First-principles data

* amorphous mixed oxide of indium, gallium and zinc in the atomic proportions 5:1:3, H atom (of a hydroxyl; nearest O at 1.003 and 1.64 Å; its O has In at 2.16 Å (which has 6 O), In at 2.17 Å (6 O), In at 2.38 Å (5 O)) at interstitial H (charge +1; as a hydroxyl; nearest metals Zn at 2.4 Å, In at 2.7 Å, In at 2.9 Å, In at 2.9 Å and In at 2.9 Å): r²SCAN (remark: such values missed their lab check, which had only other elements; a learned potential made the glass; includes a lasting rearrangement of the glass) ²H quadrupole coupling constant C_Q 0.185 MHz, η (EFG) 0.02